Calculated properties

| crystal | space group | system | theory | remark | energy relative to the ordered Cm structure [meV atom⁻¹] |
|---|---|---|---|---|---|
| ordered Sc<sub>0.5</sub>In<sub>0.5</sub>N | I4<sub>1</sub>/amd, No. 141 | - | DFT (PBEsol) | - | 2.093 |
| CrMoN<sub>2</sub> | P-3m1, No. 164 | P-3m1 ordering, 25% unlike pairs | r2SCAN meta-GGA | doubtful: it includes the strain energy of another functional's geometry | -3.937 |
| ordered Zn<sub>0.25</sub>Cd<sub>0.75</sub>S | Pm, No. 6 | P1 ordering, 42% unlike pairs | AM05 | - | -2.458 |
| ordered HgS<sub>0.5</sub>Se<sub>0.5</sub> | Cm, No. 8 | - | PET-OMat-S (machine-learned potential) | - | 1.550 |
| Ti<sub>2</sub>CN | C2/m, No. 12 | - | rSCAN | doubtful: it includes the strain energy of another functional's geometry | 3.345 |
| Ge<sub>2</sub>Sb<sub>2</sub>Te<sub>5</sub> | P-1, No. 2 | P-1 ordering, 61% unlike pairs | r2SCAN+rVV10 | doubtful: it includes the strain energy of another functional's geometry | 2.835 |
| Ge2BiSbTe5 | P1 | P1 order with 67% unlike pairs | LAK | doubtful: it includes the strain energy of another functional's geometry | 3.378 |
| YScN<sub>2</sub> | R-3m, No. 166 | - | rev-vdW-DF2 | doubtful: it includes the strain energy of another functional's geometry | -7.527 |
| Sc<sub>2</sub>GeSiO<sub>7</sub> | C2/m, No. 12 | C2/m ordering, 0% unlike pairs | DFT-LDA | doubtful: it includes the strain energy of another functional's geometry | 3.162 |
| ordered In<sub>0.25</sub>Ga<sub>0.5</sub>Al<sub>0.25</sub>Sb | P1, No. 1 | P1 ordering, 67% unlike pairs | r2SCAN meta-GGA | - | -0.322 |
| AlGaAs2 | Cm | - | r2SCAN0 | doubtful: it includes the strain energy of another functional's geometry | -0.212 |
| ordered Mg<sub>0.25</sub>Cd<sub>0.25</sub>Zn<sub>0.5</sub>O | P1, No. 1 | P1 ordering, 47% unlike pairs | DFT (PBE) | - | -7.465 |